Calculated properties

We ran hybrid DFT (HSE06) on isolated zirconium in 3.25-nm-thick HfO$_{2}$ atop 1.4-nm-thick SiO$_{2}$ with a dipole potential step of +0.4 V and found that its BE is 0.000 eV.